Within r²SCAN, a palladium interstitial in cubic ZnS (most stable configuration on the diffusion path) (remark: not checked against measurements) is found to have a triply degenerate eigenvalue of the elastic dipole tensor (q = 0, > 0 for dilatation of the crystal) of 5.3 eV.